Within r2SCAN+rVV10, SiH3(NMe2) adsorbed on bare monoclinic HfO2(-111) (intact molecule, surface coverage 0.76 nm^-2) (remark: not checked against measurements) is found to have an adsorption energy (negative if bound) of -1.87 eV. Within rev-vdW-DF2//r2SCAN+rVV10, pyridine adsorbed on hydroxylated bixbyite In2O3(111), with 3.4 bridging OH per nm² (intact molecule, surface coverage 0.56 nm^-2) (remark: not checked against measurements) is found to have an adsorption energy (negative if bound) of -0.93 eV. Within optB88-vdW//rev-vdW-DF2, adsorbed N2O on Ir(111) with preadsorbed CH2CHCH2 at 2.9 per nm² (slab cell with a surface area of 1.03 nm²) (remark: the same calculation in rev-vdW-DF2 missed its lab check on clean surfaces) is found to have an adsorption energy (negative if bound) of -0.95 eV and a change in adsorption energy from the clean surface (positive if weaker) of -0.36 eV. Within HSE06-D3//r2SCAN+rVV10, SiH2(NHtBu)2 adsorbed on bare InP(110) (coverage 0.68 per nm², intact) (remark: the same calculation in r2SCAN+rVV10 missed its lab check) is found to have an adsorption energy (negative if bound) of -1.57 eV. SiMe3(OMe) adsorbed on bare Si(100), with buckled dimers (p(2×2)) (intact molecule, surface coverage 0.85 nm^-2) was studied in rev-vdW-DF2//r2SCAN+rVV10 (remark: the same calculation in r2SCAN+rVV10 missed its lab check; at best metastable, as a reacted form is lower in r2SCAN+rVV10), where its adsorption energy (negative if bound) equals -1.23 eV. SiH2(NHtBu)2 adsorbed on α-cristobalite SiO2(101) with 4.9 Si-CH3 per nm² (intact molecule, surface coverage 0.61 nm^-2) was studied in RPBE-D3//r2SCAN+rVV10 (remark: not checked against measurements), where its adsorption energy (negative if bound) equals -0.56 eV. Within RPBE-D3//r2SCAN+rVV10, SiMe3F adsorbed on hydroxylated anatase TiO2(001), with 4.7 terminal OH per nm² (intact molecule, surface coverage 0.78 nm^-2) (remark: not checked against measurements; the real surface's reconstruction is left out) is found to have an adsorption energy (negative if bound) of -0.67 eV. Within rev-vdW-DF2, CH2CCHC(CH2)OH on Mo(111) (remark: this method missed its lab check) is found to have an adsorption energy (negative if bound) of -3.93 eV and a formation energy (against CH4(g), H2O(g) and H2(g)) of 3.83 eV. IF5 on hydroxylated α-Al2O3(0001) with 15.3 bridging OH per nm² (intact molecule, surface coverage 0.73 nm^-2) was studied in r2SCAN+rVV10 (remark: not checked against measurements), where its adsorption energy (negative if bound) equals -1.33 eV. CO2/hydroxylated bixbyite Y2O3(111), bridging OH density 3.1 nm⁻² (intact molecule, surface coverage 0.52 nm^-2) was studied in HSE06-D3//r2SCAN+rVV10 (remark: not checked against measurements), where its adsorption energy (negative if bound) equals -1.82 eV. ScCl3 adsorbed on Al/Sc-terminated Al3Sc(111) was studied in RPBE//rev-vdW-DF2 (remark: the same calculation in rev-vdW-DF2 missed its lab check), where its adsorption energy (negative if bound) equals -1.82 eV and its formation energy (against Sc(s), HCl(g) and H2(g)) equals -6.21 eV. acetic acid adsorbed on bare TiN(111), ending in Ti (intact molecule, surface coverage 1.08 nm^-2) was studied in r2SCAN+rVV10 in VASP (remark: this method missed its lab check; the slab's magnetism is unchecked; the slab's magnetism is probably much exaggerated; at best metastable, as a reacted form is lower in r2SCAN+rVV10), where its adsorption energy (negative if bound) equals -3.18 eV. EtSH adsorbed on hydroxylated monoclinic ZrO2(-111), with 4.5 bridging OH per nm² (intact molecule, surface coverage 0.75 nm^-2) was studied in RPA+rSE@PBEsol//r2SCAN+rVV10 (remark: not checked against measurements; at best metastable, as a reacted form is lower in r2SCAN+rVV10), where its adsorption energy (negative if bound) equals -0.94 eV. Within RPBE-D3//r2SCAN+rVV10, GeCl4 adsorbed on a free monolayer of MoS2 (coverage 0.72 per nm², intact) (remark: not checked against measurements) is found to have an adsorption energy (negative if bound) of -0.44 eV. HfCl4 adsorbed on the clean Rh(111) surface (intact molecule, surface coverage 1.01 nm^-2) was studied in r2SCAN+rVV10 (remark: this method missed its lab check), where its adsorption energy (negative if bound) equals -2.69 eV. Within rev-vdW-DF2, CH3NCH2(ads) on HfSi(210) (Si-term., b < c < a) (remark: this method missed its lab check) is found to have an adsorption energy (negative if bound) of -1.70 eV and a formation energy (against CH4(g), NH3(g) and H2(g)) of 1.41 eV.